Computed values

In3Ga2AlP6 (P-4m2); HSE06; theoretical band gap: 2.05 eV
Li2BaSrAs2 (P-3m1), on the lattice of Li2BaSrP2; PBE0; theoretical band gap: 2.17 eV